interstitial O in amorphous InGaZnO4 (cooled at 3 K/ps), at a site where it rests at charge 0 as a peroxide ion, with O bonded to Zn at 2.05 Å, In at 2.24 Å, In at 2.26 Å, and O bonded to In at 2.13 Å, In at 2.17 Å by r²SCAN (remark: a learned potential made the glass; not checked against measurements, and a related check on crystals missed; a single hole may be bound too weakly; one site in one model; includes a lasting rearrangement of the glass) -> effective correlation energy U -0.52 eV
a C dangling bond (backed by three Si) near the interface of SiO2 on the polar faces of 4H-SiC, 1.0 Å into the 4H-SiC from interface 2, the C face, (000-1), of 4H-SiC against SiO2 by HISS (remark: one site in one model; the same calculation in HSE06 failed its lab check) -> effective correlation energy U (charge 0) 2.35 eV